First-principles data

## Cs2KAlAs2 [Ibam], gap: HSE06, wavelength: 589, thickness: 500
r2SCAN+rVV10 with independent particles and HSE06's gap, at long wavelengths results
static refractive index in the independent-particle approximation: 2.52
independent-particle birefringence Δn in the long-wavelength limit: 0.087

## FeS2O6F2 [C2], gap: HSE06, wavelength: 589, thickness: 500
r2SCAN+U with independent particles and HSE06's gap, at long wavelengths results
static refractive index in the independent-particle approximation: 1.56
independent-particle birefringence Δn in the long-wavelength limit: 0.044

## BaCu2ThSe4 [C2/m], gap: HSE06, wavelength: 589, thickness: 500
r2SCAN+rVV10 with independent particles and HSE06's gap, at long wavelengths results
static refractive index in the independent-particle approximation: 2.64
independent-particle birefringence Δn in the long-wavelength limit: 0.107

## BaYCuSe3 [Cmcm], gap: HSE06, wavelength: 589, thickness: 500
r2SCAN with independent particles and HSE06's gap, at long wavelengths results
static refractive index in the independent-particle approximation: 2.53
independent-particle birefringence Δn in the long-wavelength limit: 0.077